DFT results

| Crystal | Symmetry | Case | Functional | Remark | Result |
|---|---|---|---|---|---|
| GaN(10-10) (clean surface) | - | surface Ga atom (bonded to 3 N, and to O of the adsorbate; 0.1 Å below the adsorbate-free surface's top heavy atom) beside intact adsorbed hexafluoroacetylacetone (enol), coverage 1.01 per nm² | HSE06 ΔSCF on r²SCAN+rVV10 geometries | its lab check passed, but had no case like this; its calibration, in a metal, may not carry over; at best metastable, as a reacted form is lower | core-level Ga 2p3/2 binding energy (from the vacuum level of the adsorbate-free surface, calibrated to one measured line) 1122.01 eV |
| Ge(110) whose top-layer Ge atoms each carry one H | - | etch step Cl2(g) → Cl (on a further H) + Cl (on the site's own Ge and its neighbour Ge), with the surface's Ge-Ge (the named bond) and Ge-Ge and Ge-H parted, which frees HCl (the first reaction of Cl2 near the Ge-Ge back bond of (*Ge)(*GeH)GeCl2; once the site has reacted with 1 HCl), 1.36 nm² cell | HSE06-D3(BJ)//r²SCAN+rVV10 | r2SCAN+rVV10 missed its lab check on barriers; a lower path may exist; another bond may react more easily | activation barrier (from the adsorbed state) 0.45 eV; transition-state energy (relative to the separated reactants) 0.15 eV; reverse barrier 1.44 eV; overall barrier (largest rise from any state to a later one) 0.45 eV |
| aqueous cleavage of the Ge-Ge bond of GeH2-Ge on an edge of a ten-atom cage cut from germanium and capped with H, as on a (100) face (a cluster model of germanium) by water | - | 3 further explicit waters, in pure water, an alternative to the lowest path found, direct path with no adduct | LC-ωPBE-D3(BJ)/SMD//B3LYP-D4 | this method missed its lab check; rough, as a constrained structure stands in for a saddle; ωB97M-V's barriers for Ge and SiGe are far above those from measured etch rates | Gibbs energy barrier at 25 °C (largest rise from the reactants or any minimum reached first) 193.4 kJ/mol |
| a-In–Ga–Zn–O with cation ratio In:Ga:Zn = 3:1:2 | - | Zn atom (neighbours O at 1.91, 1.91 and 2.01 Å; H at 1.70 Å; nearest metal In at 2.97 Å; 1.7 Å from the defect) at interstitial H (charge -1; as H on metal; nearest metals Zn at 1.7 Å, In at 1.9 Å, In at 2.2 Å, In at 2.8 Å and In at 3.2 Å) | DFT-r2SCAN | not checked against measurements; a learned potential made the glass; usually not the lowest form at this charge; without the cell's charged background, about 0.2 eV higher per unit of positive charge; with the core hole its sign may differ | initial-state Zn 1s binding-energy shift (relative to its element's mean in the defect-free film) 0.56 eV; initial-state Zn 1s binding-energy shift (relative to the same atom without the defect) 0.70 eV |
| diamond (C) | - | nitrogen interstitial (N(i)), charge 0, C2v symmetry, local vibrational mode: the highest of 2, mainly a stretch of C-N | RPBE at r²SCAN's lattice | - | harmonic wavenumber 1850 cm-1 |
| RuCl2(CO)2 + N2O → RuOCl2(CO)2 + N2 (O transfer, gas phase) | - | - | ωB97X-D3(BJ) | spin-contaminated; a ground state's spin is unsure | reaction entropy at 298 K and 1 bar 2.4 J/(mol K); zero-point contribution to the reaction enthalpy -9.4 kJ/mol |
| interstitial oxygen near the interface between amorphous HfO2 and the underlying amorphous InGa3Zn2O8 | - | 5.9 Å into the amorphous InGa3Zn2O8 from interface 1, bonded to 1 Ga + 1 O + 1 Zn at charge 0, bonded to 3 Ga at charge -2 | DFT-r2SCAN | one site in one model; a metastable level in HSE06; the glass itself may hold the carrier; the defect moves or rebonds away from this site; its depth differs with its charge; the same calculation in HSE06 missed its lab check | transition level above valence band of amorphous InGa3Zn2O8 (0/-1) 1.14 eV |
| c-Si | - | platinum–aluminum complex (PtSi–AlSi), net spin 1 μB at charge 0 and 0 μB at charge -1 | DFT-HSE06 | the spin is unsure | transition level above valence band (0/-1) 0.63 eV; transition level below conduction band (0/-1) 0.51 eV |
| (101) surface of α-cristobalite SiO2 with 4.9 Q³ silanols per nm² | - | reaction O-Al(OMe)2* + H2O → O-Al(OH)(OMe)* + MeOH (co-reactant's ligand exchange; following O-H* + Al(OMe)3 → O-Al(OMe)2* + MeOH; the grafted Al is bonded to one O and one OH of the surface), 1.63 nm² cell | HSE06-D3(BJ)//r²SCAN+rVV10 | - | theoretical gap of the thin slab with its surface states (before the step) 5.99 eV; highest occupied level of the slab (before the step, relative to vacuum) -7.38 eV; lowest unoccupied level of the slab (before the step, relative to vacuum) -1.39 eV; theoretical gap of the thin slab with its surface states (at the transition state) 6.25 eV; theoretical gap of the thin slab with its surface states (after the step, with any gaseous product gone) 6.44 eV; highest occupied level of the slab (after the step, with any gaseous product gone, relative to vacuum) -8.16 eV |
| MgO | Fm-3m | Li on Mg's site next to N on O's site, charge +3, spin 1/2, about Cs symmetry, nucleus: Mg with 6 O at 2.03 to 2.42 Å, 3.23 Å from the atom with the most spin, mean of 2 alike | PBEsol on HSE06 geometries | the isotropic part lacks core polarization | isotropic ²⁵Mg hyperfine coupling a -0.36 MHz; axial ²⁵Mg hyperfine coupling b (A∥ = a + 2b) -0.17 MHz |
| tetragonal Ta4N5 | I4/m | solute Hf atoms, rich limits set by the pure elements or spontaneous vacancies, ignoring other compounds | DFT-r2SCAN | not checked against measurements | equilibrium activation energy of diffusion as an interstitial, from its most stable site (Ta-rich) 6.03 eV; equilibrium activation energy of diffusion as an interstitial, from its most stable site (N-rich) 7.99 eV |
| a-Al2O3 with OH coverage of 7.2 nm⁻² | - | C atom (bonded to 3 H and Si; one of 3 alike) of intact adsorbed SiMe3(OMe), coverage 0.90 per nm² | r²SCAN ΔSCF on r²SCAN+rVV10 geometries | not checked against measurements; one small patch, and a learned potential made the glass; the surface is metastable, as it has a lower form | core-level C 1s binding-energy shift (relative to C bonded to 3 H and Si in gaseous SiMe3(OMe)) 0.05 eV |
| WOF4* dissociation into WF4* and O* on the Si-terminated (112) surface of tetragonal WSi2 with 18.5 preadsorbed W atoms per nm² | - | 1.24 nm² cell | harmonic transition-state theory on optB88-vdW//rev-vdW-DF2 | the same calculation in rev-vdW-DF2 missed its lab check on clean surfaces' barriers; the barrier may be too high, as the path starts above the reactants' lowest state; the surface itself rearranges; the layer is metastable; may be too fast, as any rise to the separated fragments isn't counted; further bonds break past the saddle | log10 of the reaction probability per collision from the gas (300 °C) 0.0 |
| amorphous In-Ga-Zn oxide (In:Ga:Zn = 2:1:3) | - | O atom (bonded to 1 In and 3 Zn at 1.97 to 2.14 Å), defect-free, quenched sample 6 | HSE06 on r²SCAN geometries | such values missed their lab check; a learned potential made the glass | quadrupole coupling C_Q of ¹⁷O 2.97 MHz |
| (111) surface of β-PbF2 | - | reaction Pb* + TMEDA(g) → Pb(TMEDA)* (TMEDA = tetramethylethylenediamine) at a top Pb atom (originally bonded to 7 F), 1.35 nm² cell | ωB97M-V//r²SCAN+rVV10 | not checked against measurements | reaction energy of the ligand's uptake -1.10 eV |
| tetragonal Al3Ru2 | I4/mmm | freestanding (001) thin film (t = 2.14 nm), 15 atomic layers, both faces Al-terminated and cut 1.26 Å above the next Ru layer, 300 K, current along [010] | DFT-r2SCAN | not checked against measurements | ballistic conductance per width (Fermi level shifted by -0.2 eV) 15.0 G₀/nm; ballistic conductance per width (Fermi level shifted by -0.1 eV) 14.1 G₀/nm; ballistic conductance per width (Fermi level shifted by +0.1 eV) 12.7 G₀/nm; ballistic conductance per width (Fermi level shifted by +0.2 eV) 12.0 G₀/nm |
| monoclinic HfO2 | P21/c | selenium substitutional on oxygen (SeO), charge +3, spin 1/2, on the O site with 3 Hf at a mean 2.08 Å, about C1 symmetry, nucleus: O with 4 Hf at 2.11 to 2.27 Å, 2.89 Å from the atom with the most spin | DFT-HSE06 | this charge is never the stable one | principal ¹⁷O hyperfine value (smallest in size) -5.00 MHz; principal ¹⁷O hyperfine value (middle in size) -5.07 MHz; principal ¹⁷O hyperfine value (largest in size) -14.2 MHz; core-polarization part of the isotropic ¹⁷O hyperfine coupling 2.27 MHz |
| wurtzite AlN | - | iridium substitutional on aluminum (IrAl), net spin 1 μB at charge -3 and 0 μB at charge -4 | DFT-r2SCAN | an unsure charge correction; one charge would lose its carrier to a band; such values missed their lab check | relaxation energy (charge -3, from the geometry of charge -4) 0.81 eV; Huang Rhys factor (charge -3, from the geometry of charge -4) 44; effective phonon energy (charge -3, along the -3/-4 configuration coordinate) 14 meV; relaxation energy (charge -4, from the geometry of charge -3) 0.89 eV; Huang Rhys factor (charge -4, from the geometry of charge -3) 38; effective phonon energy (charge -4, along the -3/-4 configuration coordinate) 19 meV |
| Si2N2O | Cmc21 | Mo migration by the interstitial mechanism, path: the lowest for long-range travel along one line, charge +2 | DFT-r2SCAN | not checked against measurements | migration barrier 0.47 eV |
| bare iridium (111) substrate | - | band of the bend of CH bonded to two C, Ir and Pt (mixed with the C-C stretch of CH bonded to two C and Pt; C-C stretch of CH2 bonded to C and Ir; the 3rd highest in wavenumber of 5 such; one mode per cell) at the reacting site after the step Pt(MeCp)Me3 → C9H15Pt* + H* (Pt(MeCp)Me3 dissociates at a C-H bond of the ring's methyl), 1.0 nm² cell | rev-vdW-DF2 | such values missed their lab check in r2SCAN+rVV10; the product may have lower forms | harmonic wavenumber 1169 cm-1 |
| amorphous InGaO_x (In/Ga = 1/5) | - | O atom (bonded to 2 In and 1 Ga; 2.96 Å from the defect) at an O vacancy (charge +2; the missing O was bonded to 3 Ga; nearest metals Ga at 2.1 Å, Ga at 2.5 Å, Ga at 2.8 Å, Ga at 3.1 Å and Ga at 3.2 Å) | LAK on r²SCAN geometries | such values missed their lab check; a learned potential made the glass; the sign means little, as η is near 1 | quadrupole coupling C_Q of ¹⁷O -4.32 MHz |
| amorphous HfO2 on amorphous In3GaZn2O8 | - | In atom (bonded to 6 O at 2.14 to 2.37 Å; 2.9 Å from the defect's centre; 2.0 Å into the amorphous In3GaZn2O8 from the interface) at an O vacancy with added H (charge +3; 1.1 Å into the amorphous In3GaZn2O8 from the interface) in a stack | HSE06 ΔSCF | atoms' shifts narrowly missed their lab check; one small model of the interface; includes a wider rearrangement of the stack; atoms move off their sites; the passivant doesn't stay bonded at the defect | core-level In 3d binding-energy shift (relative to the same atom without the defect) 0.78 eV |
| amorphous In-Ga-Zn oxide (In:Ga:Zn = 1:2:1) | - | O atom (bonded to 2 Ga and 2 Zn at 1.95 to 2.03 Å), defect-free, quenched sample 8 | HSE06 on r²SCAN geometries | such values missed their lab check; a learned potential made the glass | quadrupole coupling C_Q of ¹⁷O -2.39 MHz |
| the aqueous cleavage of the Hf-O bond of Hf(OH)3-OHf(OH)3 (a cluster model of HfO2) by HF2⁻ | - | 6 further explicit waters, etchant at 1 mol/L, a path on which the metal first binds the new group | ωB97M-V/SMD//B3LYP-D4 | this method missed its lab check; the metal has fewer neighbors than in many solids, so may react far more easily than its film; the metal may hold too few waters; ωB97M-V's barriers on metals are below measured ones; forms with a further bridge, which can be much lower, were left out | gas-phase electronic part of the Gibbs energy barrier at 25 °C 65.8 kJ/mol; continuum solvation part of the Gibbs energy barrier at 25 °C -5.9 kJ/mol; zero-point part of the Gibbs energy barrier at 25 °C -5.5 kJ/mol; thermal enthalpy part of the Gibbs energy barrier at 25 °C -0.2 kJ/mol; entropic (-TΔS) part of the Gibbs energy barrier at 25 °C 1.5 kJ/mol |